DFT results

amorphous Ga-Zn-O with Ga:Zn = 1:5, Zn atom (bonded to 4 O; 3.22 Å from the defect) at an O vacancy holding one H (charge -1; as H on metal; the missing O was bonded to 4 Zn; nearest metals Zn at 1.6 Å, Zn at 1.8 Å, Zn at 1.8 Å, Zn at 2.5 Å and Zn at 3.4 Å) by r2SCAN (remark: not checked against measurements; a learned potential made the glass; metals trap two of the electrons, and in HSE06 such forms are almost never as stable as charge +1; without the cell's charged background, about 0.2 eV higher per unit of positive charge; with the core hole its sign may differ) → initial-state Zn 1s binding energy relative to the average for zinc in the defect-free film -0.09 eV, initial-state Zn 1s core-level binding energy shift relative to the same atom in the defect-free structure -0.08 eV
amorphous Ga-Zn-O with Ga:Zn = 1:1, Zn atom (bonded to 5 O; 3.28 Å from the defect) at interstitial H (charge -1; as H on metal; nearest metals Ga at 1.6 Å, Ga at 2.5 Å, Zn at 2.7 Å, Ga at 2.8 Å and Zn at 3.0 Å) by r2SCAN (remark: not checked against measurements; a learned potential made the glass; usually not the lowest form at this charge; includes a lasting rearrangement of the glass; without the cell's charged background, about 0.2 eV higher per unit of positive charge; with the core hole its sign may differ) → initial-state Zn 1s binding energy relative to the average for zinc in the defect-free film -0.01 eV, initial-state Zn 1s core-level binding energy shift relative to the same atom in the defect-free structure 0.03 eV
amorphous oxide with a metal composition of In:Ga:Zn = 1:3:6, Zn atom (bonded to 4 O; 3.43 Å from the defect) at an O vacancy holding two H (charge 0; as two H on metals; the missing O was bonded to 1 Ga and 3 Zn; nearest metals Ga at 1.6 Å, Zn at 2.1 Å, Zn at 2.2 Å, Zn at 2.7 Å and Zn at 3.4 Å) by r2SCAN (remark: not checked against measurements; a learned potential made the glass; with the core hole its sign may differ) → initial-state Zn 1s binding energy relative to the average for zinc in the defect-free film -0.18 eV, initial-state Zn 1s core-level binding energy shift relative to the same atom in the defect-free structure 0.05 eV
amorphous oxide with a metal composition of In:Ga:Zn = 2:1:3, Zn atom (bonded to 4 O; 3.73 Å from the defect) at an O vacancy (charge 0; the missing O was bonded to 1 In and 2 Zn; nearest metals Zn at 1.2 Å, In at 1.8 Å, Zn at 2.5 Å, Zn at 3.3 Å and Zn at 3.3 Å) by r2SCAN (remark: not checked against measurements; a learned potential made the glass; with the core hole its sign may differ) → initial-state Zn 1s binding energy relative to the average for zinc in the defect-free film -0.28 eV, initial-state Zn 1s core-level binding energy shift relative to the same atom in the defect-free structure -0.17 eV